{"compound": "Al(C2H5)Cp adsorbed on Al-terminated Al3Ti(110)", "method": "rev-vdW-DF2", "remark": "this method missed its lab check", "formation energy E_f with respect to solid aluminum and gaseous CH₄ and H₂ [eV]": 5.96}
{"compound": "zircon-type hafnium silicate", "system": "boron substitutional on silicon, charge -1, atom: Si with 4 O at 1.62 to 1.63 Å, 3.6 Å from the defect", "method": "r2SCAN meta-GGA", "ground-state q_Bader(Si) [e]": 3.19, "defect-induced change in the Bader charge on silicon [e]": 0.00}